DFT results

We ran r²SCAN on Fe3Si2Zr (Pmmn) (wavelength: 633, thickness: 10) and found that its b* color value (+ yellow, − blue) is 2, its CIELAB chroma is 2, its integrated solar absorptance A_sol of an optically flat surface is 45 %, its T_vis (daylight, 10 nm thick film) is 24 %, its width of the spectral range with hyperbolic behavior is 0.00 eV and its 633 nm reflectivity contrast between light polarizations is 4 points. We ran Slack's formula on r2SCAN's elastic constants on AlCNSi (P3m1) and found that its lattice thermal conductivity at 300 K from the Slack model is 128.9 W m-1 K-1. We ran r2SCAN+rVV10 on In4Se (I4/m) and found that its ΔHf is -0.15 eV per atom. We ran HSE06+D3 on InS3Sc (Cmc21) and found that its V/N is 22.3 A^3/atom. When Cs2Cu2Se4Ti (P42/mcm) is calculated with HSE06, the calculated lowest direct bandgap is 2.67 eV. When TiP-type AsHf is calculated with r²SCAN, the theoretical density is 10.65 g/cm3, the energy relative to competing phases is -192 meV atom⁻¹, the cohesive energy of the solid is 5.77 eV per atom and the DOS at EF is 0.29 per eV per atom. We ran r²SCAN on SrAu9Zn3 (C2/m) and found that its ΔHf is -0.34 eV per atom. We ran r2SCAN+rVV10 on KO3RbSn2 (R-3m) and found that its theoretical density is 4.47 g/cm3, its energy relative to competing phases is 6 meV atom⁻¹ and its cohesive energy of the solid is 4.08 eV per atom.